{"compound": "Ta₃Mo₂", "space_group": "I4/mmm, no. 139", "system": "vanadium-for-Mo substitution, substituted fraction x = 1/10", "method": "r²SCAN", "lattice parameter a [angstrom]": 3.229, "lattice parameter c [angstrom]": 16.14, "mean dopant–neighbour distance over the 8 closest atoms [angstrom]": 2.774, "relative change in mean atomic volume [%]": -0.323}
{"compound": "stannite-type Cu₂ZnGeTe₄", "system": "Ni-for-Ge substitution (Ni_Ge), substituted fraction x = 1/4", "method": "r²SCAN", "lattice parameter a [angstrom]": 6.020, "lattice parameter c [angstrom]": 11.78, "mean dopant–neighbour distance over the 4 closest atoms [angstrom]": 2.468, "relative change in mean atomic volume [%]": -1.995}